Within DFT-r2SCAN, Cu₆NbVSe₈ (P-42m) is found to have an average electron effective mass of 2.40 m0. C₁₅H₁₅N₅O₂ (P-1) was studied in r2SCAN+rVV10, where its average electron effective mass equals 10.00 m0. Within DFT-r2SCAN, CrCmS₃ (Pnma) is found to have an average electron effective mass of 0.56 m0. Within DFT-r2SCAN, LiDyS₂ (R-3m) is found to have an average electron effective mass of 0.47 m0. Within DFT-r2SCAN, ThFe₄P₁₂ (Im-3) is found to have an average electron effective mass of 1.50 m0. Within r2SCAN+U, NaLiMnO3 (C2/m) is found to have an average electron effective mass of 2.70 m0. Within r2SCAN+rVV10, TbYNBr3 (C2/m) is found to have an average electron effective mass of 1.40 m0. C₂₄H₁₆Cl₄Hg₂N₆ (P-1) was studied in r2SCAN+rVV10, where its average electron effective mass equals 4.70 m0. Within r2SCAN+rVV10, InSnS₃ (P-31m) is found to have an average electron effective mass of 0.19 m0. Within DFT-r2SCAN, Ca₂ScGaSe₅ (Cmc2₁) is found to have an average electron effective mass of 0.57 m0. Within r2SCAN+rVV10, Cs₂Tl₃Cl₅ (C2/m) is found to have an average electron effective mass of 0.97 m0. Within DFT-r2SCAN, Ag₂SO₃ (P2₁/c) is found to have an average electron effective mass of 1.90 m0. Fr₂Mg₂Te₃ (C2/m) was studied in r2SCAN+rVV10, where its average electron effective mass equals 0.24 m0. Within DFT-r2SCAN, YScW₂N₆ (C2/c) is found to have an average electron effective mass of 1.30 m0. Within r2SCAN+U, LiAc2WO6 (P21/c) is found to have an average electron effective mass of 4.50 m0. Within r2SCAN+rVV10, BaS (P6₃/mmc) is found to have an average electron effective mass of 0.59 m0. Within r2SCAN+rVV10, C₁₆H₂₀N₂ (P2₁/c) is found to have an average electron effective mass of 2.60 m0. Within r2SCAN+U, Mn8O13F3 (Pm) is found to have an average electron effective mass of 3.40 m0. K₂AcNpSe₄ (P2/m) was studied in r2SCAN+rVV10, where its average electron effective mass equals 0.61 m0. Ni₂MnCl₆ (C2/m) was studied in r2SCAN+U+rVV10, where its average electron effective mass equals 6.50 m0. RbGdMgSe₃ (Cmcm) was studied in r2SCAN+rVV10, where its average electron effective mass equals 17.00 m0. Within DFT-r2SCAN, double perovskite NaLa₂TaO₆ is found to have an average electron effective mass of 3.60 m0. Within r2SCAN+rVV10, C10H10CoN4O4 (P21/c) is found to have an average electron effective mass of 11.00 m0. Within r2SCAN+rVV10, SrY₂Se₄ (Pnma) is found to have an average electron effective mass of 0.53 m0.